| formula | space group | case | method | remark | mean electron mass [m_e] |
|---|---|---|---|---|---|
| monoclinic Cl2 O1 S1 | P21/c, no. 14 | at a pressure of 4 GPa | r2SCAN+D3(BJ) | doubtful | 1.39 |
| V2MoO8 | Cmm2 | - | DFT (r2SCAN) | - | 1.01 |